Computed values

When a bilayer of α-In2Se3-type In2S3 (fourfold side down) on α-In2Se3-type In2S3 (fourfold side up) midway between AcBbA BcCaB and AcBbA CaAbC stacking (out-of-plane pressure of 1 GPa, stacking labeled bottom to top, anions in uppercase) is calculated with rev-vdW-DF2 (remark: not checked against measurements; a layer's own planes slip at some shifts, so it may keep its form only by symmetry), the energy (enthalpy) relative to AcBbA BcCaB stacking is 31.05 meV per unit cell and the interlayer spacing d (between the facing atomic planes) is 2.917 Å.